Formula	Symmetry	System	Functional	Remark	Result
ordered HgSnS1.5Te0.5	P4mm	-	GGA-PBEsol	-	reflectance at 589 nm 51.34 %; n(589 nm) 3.766; imaginary refractive index (589 nm) 2.870; n(193 nm) 1.147; imaginary refractive index (193 nm) 1.658
1T-palladium diselenide	-	-	r²SCAN	-	reflectance at 589 nm 64.38 %; n(589 nm) 3.276; imaginary refractive index (589 nm) 4.302; n(193 nm) 1.436; imaginary refractive index (193 nm) 0.668
HfZr2Pd4As4	Pm	-	r²SCAN	-	reflectance at 589 nm 51.69 %; n(589 nm) 3.868; imaginary refractive index (589 nm) 2.885; n(193 nm) 1.873; imaginary refractive index (193 nm) 1.917
Cd3HgS3Se	P4/mmm	-	TM	-	reflectance at 589 nm 30.98 %; n(589 nm) 3.485; n(193 nm) 1.338; imaginary refractive index (193 nm) 1.786
rhodium silicide (RhSi)	C2/m	-	r²SCAN	-	reflectance at 589 nm 47.69 %; n(589 nm) 4.100; imaginary refractive index (589 nm) 2.311; n(193 nm) 2.594; imaginary refractive index (193 nm) 2.256
FeCo4Ga5	P4/mmm	-	r²SCAN	doubtful	reflectance at 589 nm 47.71 %; n(589 nm) 2.844; imaginary refractive index (193 nm) 3.033
alpha-TiPt	-	+4.5% [010] uniaxial strain, lateral dimensions fixed	r²SCAN	-	reflectance at 589 nm 48.01 %; n(589 nm) 3.320; imaginary refractive index (589 nm) 2.623; n(193 nm) 1.429; imaginary refractive index (193 nm) 2.432
CdCuZn2O4	P2/m	-	GGA-PBEsol	-	reflectance at 589 nm 13.14 %; n(589 nm) 2.032; imaginary refractive index (589 nm) 0.406; n(193 nm) 1.907; imaginary refractive index (193 nm) 0.893
Nb3Ru	Pm-3n	-	MS2	-	reflectance at 589 nm 68.36 %; n(589 nm) 4.084; imaginary refractive index (589 nm) 5.077; n(193 nm) 1.228; imaginary refractive index (193 nm) 2.959
Ni5AlSe2	I4/mmm	ε_biax = +1.5% in the (001) plane	r2SCAN+D3(BJ)	-	reflectance at 589 nm 56.97 %; n(589 nm) 2.766; imaginary refractive index (589 nm) 3.395; n(193 nm) 1.696; imaginary refractive index (193 nm) 1.532
W2RuCo3	R-3m	-	r²SCAN	doubtful: the cells may be in different spin or electronic states, so their differences needn't come from the stated change	reflectance at 589 nm 64.19 %; n(589 nm) 3.305
Nb3MoRu2	P4/mmm	uniaxially strained by -1.5% along [001]	WC	-	reflectance at 589 nm 65.80 %; n(589 nm) 4.170; imaginary refractive index (589 nm) 4.694; n(193 nm) 0.855; imaginary refractive index (193 nm) 3.025
NbNi3Ge2	P63/mmc	-	r²SCAN	-	reflectance at 589 nm 52.40 %; n(589 nm) 3.612; imaginary refractive index (589 nm) 3.014; n(193 nm) 1.995; imaginary refractive index (193 nm) 2.626
kesterite CdCu2GeSe4	-	in the unit cell of MgCu2GeSe4	GGA-PBEsol	-	reflectance at 589 nm 27.05 %; n(589 nm) 2.912; imaginary refractive index (589 nm) 0.814; n(193 nm) 1.957; imaginary refractive index (193 nm) 2.134
AgIn	P6/mmm	-	r²SCAN	-	reflectance at 589 nm 78.25 %; n(589 nm) 1.738; imaginary refractive index (589 nm) 4.947; n(193 nm) 0.706; imaginary refractive index (193 nm) 1.398
PbGeP2	I-42d	-	GGA-PBEsol	-	reflectance at 589 nm 58.12 %; imaginary refractive index (589 nm) 3.564; n(193 nm) 0.951; imaginary refractive index (193 nm) 2.357
MnNiZn6	I4/mmm	-	r²SCAN	-	reflectance at 589 nm 54.52 %; n(589 nm) 2.691; imaginary refractive index (589 nm) 3.169; n(193 nm) 0.913; imaginary refractive index (193 nm) 2.188
Hf2VPb	P4/mmm	-	TASK	-	reflectance at 589 nm 49.76 %; n(589 nm) 3.123; imaginary refractive index (589 nm) 2.804; n(193 nm) 1.454; imaginary refractive index (193 nm) 2.404
La4NiPt3Sn2	Cm	+1% biaxial strain in the (010) plane	r²SCAN	-	reflectance at 589 nm 49.76 %; n(589 nm) 3.008; imaginary refractive index (589 nm) 2.808; n(193 nm) 1.205; imaginary refractive index (193 nm) 2.112
tantalum hemicarbide (Ta2C)	Pnma	-	GGA-PBEsol	-	reflectance at 589 nm 48.46 %; n(589 nm) 3.505; imaginary refractive index (589 nm) 2.628; n(193 nm) 2.130; imaginary refractive index (193 nm) 2.085
Pd5ZnAl2	Cmmm	-	r²SCAN	-	reflectance at 589 nm 60.95 %; n(589 nm) 2.790; imaginary refractive index (589 nm) 3.770; n(193 nm) 1.512; imaginary refractive index (193 nm) 1.555
cubic lanthanum cobaltite	-	-	HLE17	-	reflectance at 589 nm 35.04 %; n(589 nm) 1.611; imaginary refractive index (589 nm) 1.761; n(193 nm) 1.671; imaginary refractive index (193 nm) 0.929
AgMnS2	P63/mmc	-	WC	-	reflectance at 589 nm 38.45 %; n(589 nm) 3.155; imaginary refractive index (589 nm) 1.800; n(193 nm) 1.402; imaginary refractive index (193 nm) 1.384
AuSbAs	P213	P = 4 GPa	GGA-PBEsol	-	reflectance at 589 nm 60.30 %; n(193 nm) 1.127; imaginary refractive index (193 nm) 2.104
HfTa2Pt2S10	C2/m	P = 1.5 GPa	r2SCAN+D3(BJ)	-	reflectance at 589 nm 37.60 %; n(589 nm) 3.222; imaginary refractive index (589 nm) 1.682; n(193 nm) 2.074; imaginary refractive index (193 nm) 1.578
Cu6SnO8	Fm-3m	P = 1.5 GPa	r²SCAN	-	reflectance at 589 nm 18.28 %; n(589 nm) 2.349; imaginary refractive index (589 nm) 0.530; n(193 nm) 1.515; imaginary refractive index (193 nm) 1.204
Pd4Ag5	C2/m	-	GGA-PBEsol	-	reflectance at 589 nm 60.63 %; n(589 nm) 2.261; imaginary refractive index (589 nm) 3.513; imaginary refractive index (193 nm) 1.356
Ta2Ir3Co3	Pm	in the unit cell of Mo2Ir3Co3	r²SCAN	doubtful: the cells may be in different spin or electronic states, so their differences needn't come from the stated change	reflectance at 589 nm 56.98 %; n(589 nm) 4.765; imaginary refractive index (589 nm) 3.327; n(193 nm) 1.366; imaginary refractive index (193 nm) 2.516
Mn3AuN	P-4m2	-	r²SCAN	-	reflectance at 589 nm 46.54 %; n(589 nm) 2.628; n(193 nm) 1.685; imaginary refractive index (193 nm) 1.849
CaRuPtSi2	I-4m2	-	TM	-	reflectance at 589 nm 53.84 %; n(589 nm) 2.701; imaginary refractive index (589 nm) 3.116; n(193 nm) 1.865; imaginary refractive index (193 nm) 1.761
Ta2ReS2Se4	P3m1	-	rev-vdW-DF2	-	reflectance at 589 nm 30.49 %; n(589 nm) 3.364; imaginary refractive index (589 nm) 0.559; n(193 nm) 1.979; imaginary refractive index (193 nm) 2.218
TaV2Ge2	P4/mbm	-	optPBE-vdW	-	reflectance at 589 nm 52.69 %; n(589 nm) 3.266; imaginary refractive index (589 nm) 3.068; n(193 nm) 1.985; imaginary refractive index (193 nm) 2.734